{"formula": "monoclinic hafnium(IV) oxide", "case": "pair made of a substitutional S impurity at the O site and a H interstitial, O site, CN = 3 (Hf), d_avg = 2.08 Å, M = 0 μB (q = +3), 1 μB (q = +2)", "xc": "r²SCAN", "remark": "it has rearranged away from the named sites; one charge is never the lowest (negative U); from an extrapolated curve; such barriers missed their lab check, and real ones can be far lower", "classical barrier to electron trapping by the defect in charge state +3, from configuration-coordinate curves [eV]": 0.24}
{"formula": "wurtzite gallium mononitride", "case": "pair made of a substitutional Ca impurity at the Ga site and a substitutional S impurity at the N site, total magnetic moment 1 μB for q = +1 and 0 μB for q = 0", "xc": "r²SCAN + one-dimensional multiphonon theory with HSE06 coupling", "remark": "one charge would lose its carrier to a band; such values missed their lab check badly, and real capture can be far faster", "hole-capture cross section of the 0 charge state at 300 K, direct multiphonon process [cm²]": 3.3e-16}
{"formula": "an O vacancy in amorphous In-Al-Zn oxide (In:Al:Zn = 3:1:2)", "case": "mean over sites", "xc": "r²SCAN + transition-state theory", "remark": "a learned potential made the glass; not checked against measurements", "log10(rate/s⁻¹) at T = 100 °C, vacancy migration by the lowest-barrier single hop, charge +2": 4.8, "log10(rate/s⁻¹) at T = 250 °C, vacancy migration by the lowest-barrier single hop, charge +2": 7.1}
{"formula": "wurtzite GaN with Cr on 8.33% of the cation sites", "case": "stress-free, one quasi-random Ga44Cr4N48 cell", "xc": "r²SCAN+rVV10", "average QTAIM atomic charge of Ga [e]": 1.66, "average QTAIM atomic charge of Cr [e]": 1.59, "average QTAIM atomic charge of N [e]": -1.66}
{"formula": "bixbyite lanthanum sesquioxide", "case": "Al interstitial, chemical potentials referenced to the elemental phases", "xc": "HSE", "remark": "a lower state may be missing; not checked against measurements", "formation energy ΔEf with the Fermi level at the center of the bandgap [eV]": -2.51, "energetically most favorable charge state, Fermi level halfway between VBM and CBM [e]": 3, "ΔEf(q = +3) with the Fermi energy at the VBM [eV]": -9.93}
{"formula": "GaAs(110), with one OH on each top Ga and one H on each top As", "case": "recoil ejection of Ga(OH) from the surface, kick along the outward normal to the group Ga(OH) as a whole, which has 3 Ga-As bonds to the surface and whose Ga lies 1.94 Å below the highest atom, 1.35 nm² cell at 0 K", "xc": "r²SCAN molecular dynamics", "remark": "not checked against measurements; may be off, as the trajectory didn't conserve energy well; the threshold for a recoil of one of its atoms alone could be quite different", "recoil ejection threshold [eV]": 6.47, "threshold recoil energy normalized to the frozen-atom removal energy": 1.51}
{"formula": "an extra Ca atom in phosphosilicate glass with one P to eight Si", "case": "Fermi level at mid-gap", "xc": "HSE06 on r²SCAN geometries", "remark": "not checked against measurements; the glass is a bond-switching model; no lower charge was tried", "q of the most stable charge state [e]": 2}
{"formula": "breakdown of COOH already adsorbed on iridium (100) into CO* and OH*", "xc": "optB88-vdW//rev-vdW-DF2", "remark": "the same calculation in rev-vdW-DF2 missed its lab check", "activation energy (Ea) relative to the adsorbed reactant state [eV]": 0.50}
{"formula": "In2O3 (Ia-3) with I on 2.08% of the O sites (9.5×10²⁰ cm⁻³)", "case": "periodic array of neutral dopants, at the undoped r2SCAN lattice, no spin-orbit coupling", "xc": "LAK on r²SCAN geometries", "remark": "not checked against measurements", "penetration of the Fermi level into the conduction band [eV]": 1.153}
{"formula": "an O vacancy near the interface of SiO2 on GaN(1-100)", "case": "2.3 Å into the amorphous SiO2 from interface 1, at a site bonded to 2 Si, Fermi level at the VBM of GaN, against O2 molecules", "xc": "HISS", "remark": "one site in one model; not checked against measurements", "formation energy (q = +2) [eV]": 2.34, "formation energy (q = +1) [eV]": 4.57, "formation energy (q = 0) [eV]": 5.88}
{"formula": "reaction Ni(iPr-dad)2* → Ni(iPr-dad)* + iPr-dad* on Ni/Si-terminated NiSi(111) precovered with 2.6 H per nm²", "case": "1.54 nm² cell, iPr-dad: 1,4-diisopropyl-1,4-diazabutadiene", "xc": "r²SCAN+rVV10//rev-vdW-DF2", "remark": "the same calculation in rev-vdW-DF2 missed its lab check on clean surfaces' barriers; the layer rearranges into a higher form than its reference, and a lower one may exist; any barrier to entering the layer is left out; DFT didn't follow the whole path; the saddle is mainly another motion than the bond's breaking", "transition-state energy relative to the gas-phase reactant [eV]": -0.60}
{"formula": "gas-phase protolysis Hf(N(CH3)2)3Cp + HCl → Hf(N(CH3)2)2CpCl + HN(CH3)2", "xc": "ωB97M-V//ωB97X-D3(BJ)", "remark": "this method missed its lab check on transition metals' reaction enthalpies", "enthalpy of reaction at 298 K [kJ/mol]": -114.1, "Gibbs free energy of reaction at 100 °C and 1 bar [kJ/mol]": -123.0, "Gibbs free energy of reaction at 200 °C and 1 bar [kJ/mol]": -125.7, "Gibbs free energy of reaction at 300 °C and 1 bar [kJ/mol]": -128.2, "Gibbs free energy of reaction at 400 °C and 1 bar [kJ/mol]": -130.7}
{"formula": "the reaction MoH2Cp2* → MoH2(cyclo[CCHCHCHCH])(Cp)* + H* on Mo(110) precovered with 6.8 O per nm²", "case": "1.75 nm² cell", "xc": "r²SCAN+rVV10//rev-vdW-DF2", "remark": "the same calculation in rev-vdW-DF2 missed its lab check on clean surfaces' barriers; an adsorbate's ring lies on the surface, and has nearly left its metal", "activation energy (Ea) relative to the adsorbed reactant state [eV]": 1.31}
{"formula": "elementary step *Al(CH3)2 + *RhCl(CO)2 → *Al(CH3)2Cl + *Rh(CO)2 on the Rh(100) surface", "xc": "optB88-vdW//rev-vdW-DF2", "remark": "this method puts whole depositions too far uphill", "ΔEr (each adsorbed species calculated separately) [eV]": -0.29}
{"formula": "amorphous Ga-Zn oxide (Ga:Zn = 2:1)", "case": "Ga atom (with a share of the trapped electrons; neighbours O at 1.86, 1.87 and 1.92 Å; nearest metal Ga at 2.43 Å; 2.77 Å from the defect) at an O vacancy (charge 0; the missing O was bonded to 3 Ga; nearest metals Ga at 1.4 Å, Ga at 2.2 Å, Ga at 2.8 Å, Zn at 3.3 Å and Ga at 3.3 Å)", "xc": "HSE06 on r²SCAN geometries", "remark": "such values missed their lab check; a learned potential made the glass", "nuclear quadrupole coupling constant C_Q of ⁷¹Ga [MHz]": -21.6, "electric field gradient asymmetry parameter": 0.70}
{"formula": "hydrogenated amorphous silicon (a-Si:H) containing 10% hydrogen (H12Si108 supercell)", "case": "reaction Si-H + HCl → Si-Cl + H2 of one molecule with one Si-H bond, at a 1.5 Å bond chosen as representative, where the Si under attack has one H neighbor at 1.50 Å and three Si at 2.33, 2.35 and 2.48 Å, and the leaving H is bound to 1 Si", "xc": "r²SCAN on r²SCAN+rVV10 geometries", "remark": "barely checked against measurements; a learned potential made the glass; some cells of the glass have a lower form; probably about 0.2 eV too low, to judge by coupled cluster on molecules", "TS energy (relative to the isolated molecule and bare glass) [eV]": 1.35}
{"formula": "Si(100)-(2×1), with one H on each dimer atom", "case": "reaction Si-H* + Si3H8 → Si-SiH2(SiH3)* + SiH4 (ligand exchange on a hydrogen-ended surface), 1.18 nm² cell", "xc": "rev-vdW-DF2//r²SCAN+rVV10", "remark": "not checked against measurements", "activation energy from the adsorbed state [eV]": 2.14, "ΔE‡ relative to separated reactants [eV]": 1.63, "activation barrier for the reverse reaction, starting from the adsorbed products [eV]": 2.25, "overall activation energy (maximum energy increase from any state to any later state, including desorption) [eV]": 2.14}
{"formula": "gaseous SbCl2(NHtBu)", "case": "name: (tert-butylamido)dichloroantimony", "xc": "ωB97M-V//ωB97X-D3(BJ)", "remark": "not checked against measurements; the ion is at best metastable", "adiabatic ionization energy [eV]": 8.38}
{"formula": "monoclinic zirconium(IV) oxide", "case": "pair made of a substitutional Cl impurity at the O site and a H interstitial, charge -1, at a 3-fold site of O, C1 symmetry, local vibrational mode: the highest of 3", "xc": "HSE06 at r²SCAN's lattice", "harmonic mode frequency ω (72-site supercell, Brillouin zone sampled at one point) [cm^-1]": 1548}
{"formula": "anatase TiO2", "sg": "I41/amd", "case": "Al on Ti's site next to F on O's site, charge +1, spin 1/2, about C1 symmetry, nucleus: Al with 5 O at 1.84 to 1.94 Å and 1 F at 1.90 Å, part of the defect, 1.94 Å from the atom with the most spin", "xc": "DD-PBE0 on HSE06 geometries", "remark": "a lower, rearranged state exists", "net unpaired spin inside the atomic Voronoi polyhedron [electrons]": -0.005}
{"formula": "Al(CH3)F2 adsorbed on Al-terminated Ni2Al3(10-11)", "xc": "r²SCAN+rVV10//rev-vdW-DF2", "remark": "the same calculation in rev-vdW-DF2 missed its lab check", "surface binding energy of the adsorbate, Eb (negative if bound) [eV]": -2.58, "formation energy taking Al(s), CH4(g), HF(g) and H2(g) as the reference states [eV]": -4.60}
{"formula": "3C-gallium monophosphide", "case": "substitutional Os impurity at the Ga site, charge 0, spin 1/2, about C3v symmetry, nucleus: P with 1 Os at 2.27 Å and 3 Ga at 2.37 to 2.40 Å, 2.27 Å from the atom with the most spin, mean of 3 alike", "xc": "DD-PBE0 on HSE06 geometries", "remark": "the isotropic part lacks core polarization", "isotropic ³¹P hyperfine coupling constant [MHz]": -16.6, "³¹P anisotropic hyperfine coupling constant b (A∥ = a + 2b) [MHz]": 5.74}
{"formula": "amorphous Ga-Zn-O with Ga:Zn = 1:2", "case": "O atom (bonded to 1 Ga and 3 Zn; 2.89 Å from the defect) at interstitial H (charge +1; as a hydroxyl; nearest metals Zn at 2.3 Å, Zn at 2.4 Å, Ga at 2.5 Å, Zn at 2.5 Å and Zn at 2.5 Å)", "xc": "r²SCAN", "remark": "such values missed their lab check; a learned potential made the glass", "NQCC C_Q for ¹⁷O [MHz]": -2.30, "electric field gradient asymmetry parameter": 0.03}
{"formula": "sinoite (disilicon dinitride oxide)", "case": "substitutional Ni impurity at the Si site, total magnetic moment 4 μB for q = 0 and 3 μB for q = -1", "xc": "HISS", "remark": "the spin is unsure; from an extrapolated curve; such barriers missed their lab check, and real ones can be far lower", "classical barrier for hole capture at charge state -1 (configuration-coordinate diagram) [eV]": 0.12}